Calculations on hexagonal Nb5Al4 [P63/mcm] with r2SCAN yield a free-carrier plasma frequency of 2.65 eV, a root mean square (RMS) electron velocity on the Fermi surface of 3.00 ×10⁵ m/s, a ρλ of 22.3 ×10⁻¹⁶ Ω m², a smallest intraband plasma frequency of 2.53 eV, a largest principal value of ωp of 2.89 eV and an electrical resistivity times electron mean free path (ρ·λ) for transport along the best axis of 19.7 ×10⁻¹⁶ Ω m². Calculations on rhombohedral CuAuSbTe [R-3m] with r2SCAN yield an electronic density of states at the Fermi level N(EF) of 0.47 per eV per atom. With r2SCAN+U shifted to the HSE06 gap, we obtain for monoclinic KMnGa2(PO4)3·2H2O [C2/c] an index of refraction at 589 nm for light polarized perpendicular to the ab-plane of 1.58, a refractive index n along [100] at λ = 589 nm of 1.60 and a refractive index at 589 nm for light polarized along b of 1.61. With r2SCAN, we obtain for hexagonal Co3Ni3Pt [P63/m] a minimum Ni–Ni interatomic distance of 2.45 Å, a nearest-neighbour bond length d(Co–Ni) of 2.48 Å and a nearest-neighbour bond length d(Co–Pt) of 2.52 Å. Calculations on tetragonal Li2AgSbSe4 [I-4] with HSE06 yield a calculated VBM–CBM gap of 1.79 eV. Calculations on orthorhombic PaSe5 [Cmcm] with r2SCAN+rVV10 yield a λ at the reflectance dip of 680 nm and a reflectance at the dip of 28 %. With r2SCAN+rVV10, we obtain for monoclinic MnPS4 [C2/m] a slope of ln(magnetic moment) vs. ln(volume) of 0.42 and a hydrostatic bulk modulus of 29.1 GPa. With r2SCAN, we obtain for orthorhombic Sr3MgGa [Cmcm] an E_form of -0.17 eV/atom. With r2SCAN+rVV10 shifted to the HSE06 gap, we obtain for cubic TlAg3TiTe4 [P-43m] a long-wavelength refractive index of 2.83, a clamped-ion dielectric permittivity ε(∞) of 8.04, a refractive index at a wavelength of 589 nm of 3.49, a threshold energy for direct absorption of 1 per micrometer of 2.20 eV, a calculated onset energy in excess of the band gap Eg of 0.32 eV and a threshold energy for direct absorption of 10 per micrometer of 2.41 eV. Calculations on tetragonal LaMgZnGe2 [I-4m2] with r2SCAN yield an ε1 at 633 nm of 4.3 and an absorptive part ε2 of the complex permittivity for 633 nm light of 24. Calculations on tetragonal Pt12Al3Sb [P4/mmm] with r2SCAN yield a number of electrons in occupied 5d states per Pt atom of 9.0, a Pt 5d-band center vs. EF (occupied states) of -3.64 eV, a number of electrons in occupied 3p states per Al atom of 2.1, an Al 3p-band center vs. EF (occupied states) of -5.11 eV, a number of electrons in occupied 5s states per Sb atom of 1.7 and a Sb 5s-band center vs. EF (occupied states) of -10.27 eV. Calculations on tetragonal ThAl4C4 [I4/m] with r2SCAN yield a mean Bader effective charge QB of Th of 2.21 e, a mean Bader effective charge QB of Al of 2.36 e and a mean Bader effective charge QB of C of -2.92 e. With r2SCAN, we obtain for EuTi(BO3)2 [R-3] an effective density of states in the valence band at room temperature of 2.6e+21 cm^-3 and an energy separation to the next valence band of the same spin of 0.00 eV. With r2SCAN+rVV10, we obtain for RbHg2F8 [C2/m] a nearest-neighbour bond length d(Hg–F) of 1.96 Å and a nearest-neighbour bond length d(Rb–F) of 2.74 Å. Calculations on orthorhombic Sc3RuCu2 [Cmmm] with r2SCAN yield a worst-axis ρ0λ of 13.1 ×10⁻¹⁶ Ω m². Calculations on hexagonal Zr2Co3Ru [P63/mmc] with r2SCAN yield a free-carrier plasma frequency of 2.18 eV, a root mean square (RMS) electron velocity on the Fermi surface of 1.79 ×10⁵ m/s, a ρλ of 20.3 ×10⁻¹⁶ Ω m², a smallest intraband plasma frequency of 2.16 eV, a largest principal value of ωp of 2.21 eV and an electrical resistivity times electron mean free path (ρ·λ) for transport along the best axis of 19.9 ×10⁻¹⁶ Ω m².